First-principles data

r2SCAN+rVV10 run on amorphous InGaZnO₄ with 6.9 OH groups/nm², surface O atom (bonded to 2 H and In; donating an H bond to O; 0.2 Å above the adsorbate-free surface's top heavy atom) beside reacted H2S (split into SH (on Zn) and H (on O)), coverage 0.86 × 10¹⁴ cm⁻² (remark: one small patch, and a learned potential made the glass; the surface is metastable, as it has a lower form; other products may be lower) finished: d_min(O–H) = 0.97 Å, largest bonded O–H distance = 1.03 Å, bonded O–In distance = 2.21 Å, hydrogen-bond distance from the donated H to the O acceptor = 1.56 Å